Zn₄PdHf in P4/mmm, no. 123; HISS; calculated band gap: 0.00 eV
La₃Sb(311) surface in Pm3̄m, no. 221, 8.9 Å thin film; HSE06; calculated band gap: 0.00 eV
Pt₃V(100) surface in P2₁/m, no. 11, 9.4 Å thin film; HSE06; calculated band gap: 0.00 eV
Sn₂ZrS₆ in P3̄1m, no. 162, 2D slab, 1L; HSE06+D3; calculated band gap: 1.91 eV
Zn₃Au₄Y(101̄0) surface in R3̄m, no. 166, 3.8 Å thin film; HSE06; calculated band gap: 0.00 eV
IrRu₂O₆, slab model of the (0001) surface, film thickness ~8 Å, {111}-oriented with respect to the parent cubic axes; HSE06; calculated band gap: 0.00 eV
Hf2Ru in P4/mmm, (110) surface, 9.1 Å film; HISS; calculated band gap: 0.00 eV
ThAsS(100) surface in P4/nmm, no. 129, 4.0 Å thin film; TM; calculated band gap: 0.00 eV
Al₃CuRu₂, slab model of the (010) surface, parent-cubic {110} orientation, thickness of about 12 Å, with replacement of the outermost ruthenium by tungsten; HISS; calculated band gap: 0.00 eV
Ga₂CuBa(001) surface in Cmcm, no. 63, 3.5 Å thin film; PBEsol; calculated band gap: 0.00 eV
AgScFr₂Cl₆ in Fm3̄m, no. 225; r²SCANh; calculated band gap: 4.62 eV
ThNa₂P₂(112̄0) surface in P3̄m1, no. 164, 10.9 Å thin film; HSEsol; calculated band gap: 1.57 eV
BaSn2O3 in C2/c; HSE06; calculated band gap: 1.73 eV
SnRh₂Y₃(110) surface in P4/mmm, no. 123, 9.5 Å thin film; HSE06; calculated band gap: 0.00 eV
CuLaO₃(001) surface in P2₁/c, no. 14, 12.5 Å thin film; HSE06; calculated band gap: 2.66 eV
ZnIr₃Ru₂ in P4/mmm, no. 123; HSE06; calculated band gap: 0.00 eV